1. Zr2Ti2Si3Ge (space group Pm), +2.4% biaxial strain in the (100) plane: PBE a-axis lattice constant 5.166 angstrom, b-axis lattice constant 3.797 angstrom, c lattice constant 7.572 angstrom, mass density 5.234 g/cm^3, mean nearest-neighbor separation 2.589 angstrom, shortest Si–neighbor distance in the first coordination shell 2.464 angstrom